{"compound": "oxygen vacancy in amorphous In–Ga–Zn–O (In:Ga:Zn = 5:1:3)", "system": "168-atom supercell, sample 4, E_F at the CBM, referenced to ½O2", "method": "DFT-HSE06", "remark": "a learned potential made the glass; not checked against measurements; corrected for the glass's own relaxation", "formation energy of the most favorable site in the +2 charge state [eV]": 1.61}
{"compound": "an O vacancy in amorphous In-Zn oxide (In:Zn = 5:1)", "system": "174-atom sample no. 4, Fermi level at the conduction band minimum, against ½O2", "method": "HISS", "remark": "a learned potential made the glass; not checked against measurements", "formation energy of the most favorable site in the +2 charge state [eV]": 2.16, "formation energy of the most favorable site in the 0 charge state [eV]": 2.33}
{"compound": "interstitial H in amorphous In-Ga-Zn oxide (In:Ga:Zn = 1:3:6)", "system": "154-atom sample no. 4, Fermi level at the conduction band minimum, against ½H2", "method": "DFT-r2SCAN", "remark": "a learned potential made the glass; not checked against measurements", "formation energy of the most favorable site in the +1 charge state [eV]": -0.88, "minimum formation energy across sites in the -1 charge state, excluding non-hydride configurations at -1 [eV]": -0.05}
{"compound": "interstitial H in amorphous In-Ga-Zn oxide (In:Ga:Zn = 1:2:1)", "system": "171-atom sample no. 3, Fermi level at the conduction band minimum, against ½H2", "method": "DFT-r2SCAN", "remark": "a learned potential made the glass; not checked against measurements", "formation energy of the most favorable site in the +1 charge state [eV]": -1.02, "minimum formation energy across sites in the -1 charge state, excluding non-hydride configurations at -1 [eV]": 0.84}
{"compound": "an O vacancy in amorphous In-Zn oxide (In:Zn = 1:5)", "system": "150-atom sample no. 3, Fermi level at the conduction band minimum, against ½O2", "method": "DD-PBE0", "remark": "a learned potential made the glass; not checked against measurements", "formation energy of the most favorable site in the 0 charge state [eV]": 2.67}
{"compound": "H interstitial in amorphous In-Zn-O (In:Zn = 1:2)", "system": "156-atom supercell, sample 3, E_F at the CBM, referenced to ½H2", "method": "DFT-HSE06", "remark": "a learned potential made the glass; not checked against measurements", "formation energy of the most favorable site in the +1 charge state [eV]": -1.41, "minimum formation energy across sites in the -1 charge state, excluding non-hydride configurations at -1 [eV]": 0.75}
{"compound": "O vacancy in a-In2O3", "system": "180-atom supercell, sample 2, E_F at the CBM, referenced to ½O2", "method": "DFT-r2SCAN", "remark": "a learned potential made the glass; not checked against measurements; the neutral vacancy may ionise in a larger cell", "formation energy of the most favorable site in the 0 charge state [eV]": 2.42}
{"compound": "H_i in a-Ga2O3", "system": "180-atom supercell, sample 7, E_F at the CBM, referenced to ½H2", "method": "DFT-HSE06", "remark": "a learned potential made the glass; not checked against measurements", "formation energy of the most favorable site in the +1 charge state [eV]": -0.25, "minimum formation energy across sites in the -1 charge state, excluding non-hydride configurations at -1 [eV]": 0.33}
{"compound": "H_i in a-InGaZnO4", "system": "168-atom supercell, sample 4, E_F at the CBM, referenced to ½H2", "method": "DFT-r2SCAN", "remark": "a learned potential made the glass; not checked against measurements; the trap may ionise in a larger cell; includes a lasting rearrangement of the glass", "formation energy E_f at the most favorable site for OH with two neighboring trapped electrons at charge -1 [eV]": 0.34}
{"compound": "interstitial H in a non-crystalline In-Ga-Zn mixed oxide (In:Ga:Zn = 1:1:2 by moles of metal)", "system": "162-atom supercell, sample 6, E_F at the CBM, referenced to ½H2", "method": "DFT-HSE06", "remark": "a learned potential made the glass; not checked against measurements", "formation energy of the most favorable site in the +1 charge state [eV]": -1.05, "minimum formation energy across sites in the -1 charge state, excluding non-hydride configurations at -1 [eV]": 0.51}
{"compound": "H interstitial in amorphous In-Zn-O (In:Zn = 1:1)", "system": "162-atom supercell, sample 3, E_F at the CBM, referenced to ½H2", "method": "HISS", "remark": "a learned potential made the glass; not checked against measurements", "formation energy of the most favorable site in the +1 charge state [eV]": -1.10, "minimum formation energy across sites in the -1 charge state, excluding non-hydride configurations at -1 [eV]": 0.79}
{"compound": "interstitial H in a non-crystalline In-Ga-Zn mixed oxide (In:Ga:Zn = 5:1:6 by moles of metal)", "system": "162-atom supercell, sample 4, E_F at the CBM, referenced to ½H2", "method": "DD-PBE0", "remark": "a learned potential made the glass; not checked against measurements", "formation energy of the most favorable site in the +1 charge state [eV]": -0.66, "minimum formation energy across sites in the -1 charge state, excluding non-hydride configurations at -1 [eV]": 0.69, "formation energy E_f at the most favorable site for OH with two neighboring trapped electrons at charge -1 [eV]": 0.09}